Computed values

r²SCAN predicts that a Ga atom (bonded to 4 O; 2.78 Å from the defect) at interstitial H (charge -1; as H on metal; nearest metals Ga at 1.6 Å, Ga at 2.2 Å, In at 2.2 Å, Ga at 2.8 Å and Zn at 3.0 Å) in amorphous InGaZnO4 cooled from the melt at 270 K/ps (remark: not checked against measurements; a learned potential made the glass; usually not the lowest form at this charge; without the cell's charged background, about 0.2 eV higher per unit of positive charge; with the core hole its sign may differ) has an initial-state Ga 1s core-level binding energy shift relative to the Ga average in the defect-free film of -0.27 eV and an initial-state Ga 1s core-level shift (CLS) from the same atom's binding energy in the pristine structure of -0.04 eV.